Simulation summary

formula	space group	lab value	theory	result
C7H14ClN10O6Sm	#2	-	r2SCAN+rVV10	elastic tensor component C44 17.9 GPa; elastic tensor component C55 15.2 GPa; elastic tensor component C66 14.1 GPa; elastic tensor component C14 -1.9 GPa; elastic tensor component C15 -2.0 GPa; elastic tensor component C16 0.4 GPa
hexagonal LuFeO3	#185	LuFeO3 (Pnma): density 8.46 g/cm³ (single crystal, X-ray density, X-ray diffraction)	r2SCAN+U	E above hull 0.0 meV/atom; density 7.69 g/cm³
ordered Hf0.5Zr0.5O2	#88	-	r2SCAN shifted to the HSE06 gap	n(E ⊥ c) at 589 nm 2.20; refractive index for 589 nm light polarised parallel to the c-axis 2.10
Mg7Pd2Ag	P3m1	-	DFT-r2SCAN	Pd 4d orbital occupancy per atom 9.7; band center ε_4d − EF of occupied Pd states -3.20 eV; Ag 4d orbital occupancy per atom 9.9; band center ε_4d − EF of occupied Ag states -5.48 eV
Y3CuAg2	#123	-	DFT-r2SCAN	spectral width of the indefinite-permittivity range 0.00 eV; average imaginary part of the interband relative permittivity (800–2500 nm) 30
BaPtZn4	#51	-	DFT-r2SCAN	free-carrier plasma energy without interband screening 4.32 eV; lowest bare plasma energy over all polarisations 2.71 eV; energy of the lowest plasmon mode 10.46 eV; −ε1/ε2 at 633 nm 0.79; absorptance averaged over the solar spectrum in the opaque limit 34 %; T_lum (film thickness 10 nm) 37 %
La2Cr3O12	Fddd	-	DFT-r2SCAN	bulk elastic modulus 62 GPa
ordered Mg0.5Zn0.5	#51	-	DFT-r2SCAN	Vzz(Mg) 0.14 ×10²¹ V/m²; asymmetry parameter η of the Mg EFG tensor 0.12; Mg quadrupolar coupling constant CQ (absolute value) 0.674 MHz; highest ν_NQR(Mg) 0.202 MHz; Vzz(Zn) 1.27 ×10²¹ V/m²; asymmetry parameter η of the Zn EFG tensor 0.42
Ba3AlN3	#14	-	r2SCAN shifted to the HSE06 gap	static refractive index n(0) 2.57; high-frequency dielectric constant 6.58; n(589 nm) 2.84; optical anisotropy Δn in the long-wavelength limit 0.098; optical anisotropy Δn (589 nm) 0.167; lowest photon energy with direct absorption coefficient α_dir ≥ 1 μm⁻¹ 2.26 eV
Rh4PtIn5	P4/mmm	-	DFT-r2SCAN	spectral width of the indefinite-permittivity range 0.00 eV; average imaginary part of the interband relative permittivity (800–2500 nm) 25
Mg4PuN5	I4/m	-	DFT-r2SCAN	electron effective mass in the ab plane 4.7 m₀; effective electron mass in the c direction 1.5 m₀
Rb2BaSrBr6	#14	-	r2SCAN+rVV10	nearest-neighbour bond length d(Sr–Br) 3.02 angstrom; nearest-neighbour bond length d(Ba–Br) 3.17 angstrom; nearest-neighbour bond length d(Rb–Br) 3.39 angstrom
Ba3Au4Ga2	#12	-	DFT-r2SCAN	free-carrier plasma energy without interband screening 3.50 eV; lowest bare plasma energy over all polarisations 3.01 eV; energy of the lowest plasmon mode 7.31 eV; −ε1/ε2 at 633 nm 0.78; absorptance averaged over the solar spectrum in the opaque limit 40 %; T_lum (film thickness 10 nm) 45 %
C27H29NO6S	#1	-	r2SCAN+rVV10 shifted to the HSE06 gap	static refractive index n(0) 1.71; high-frequency dielectric constant 2.92; n(589 nm) 1.74; optical anisotropy Δn in the long-wavelength limit 0.095; optical anisotropy Δn (589 nm) 0.109; Abbe's number 31
LuTeBr	#59	-	DFT-HSE06	calculated smallest direct gap 2.02 eV; calculated electronic band gap Eg with SOC included 1.78 eV; calculated minimum direct band gap with spin-orbit coupling 1.89 eV
Hf2CuGa	#38	-	DFT-r2SCAN	R at λ = 450 nm 37 %; R at λ = 550 nm 44 %; R at λ = 633 nm 51 %; R at λ = 650 nm 52 %